Calculated properties

diamond cubic Si (Fd-3m), Al on Si's site next to In on Si's site, charge -1, spin 1/2, about C3v symmetry, nucleus: Si with 4 Si at 2.35 to 2.36 Å, 7.92 Å from the atom with the most spin, mean of 3 alike by HSE06 hybrid DFT (remark: the isotropic part lacks core polarization) => Fermi-contact hyperfine coupling a for silicon-29 -10.2 MHz, ²⁹Si dipolar hyperfine coupling T (A∥ = a_iso + 2T) -1.65 MHz